Simulation summary

DFT-r2SCAN predicts that Zr12MgC8O8 (No. 166) has a shear modulus of 93 GPa and a Young's modulus of 223 GPa.

DFT-r2SCAN predicts that a (321) slab of Al4RuCo3 (No. 229) (spin-paired calculation) has a surface energy of 2.9 J/m².

DFT-r2SCAN gives Ti4WC4N (Cmcm) a volume of 10 Å³ per atom.

DFT-PBEsol predicts that Pt7Hf6Ge3As4 (No. 146) has a volume of 20 Å³ per atom.